Simulation summary

Formula & Symmetry & Method & Elastic stiffness c44 [GPa] & ν (Hill average) & Polycrystalline longitudinal sound velocity [km/s] & Aggregate shear-wave velocity V$_S$ [km/s] & Elastic Debye temperature θ$_D$ [K] \\
\hline
F$_6$HfMn & R$\bar{3}$, rhombohedral & CHGNet 0.3.0 (machine-learned potential) & 17.44 & 0.249 & 2.939 & 1.700 & 218.1 \\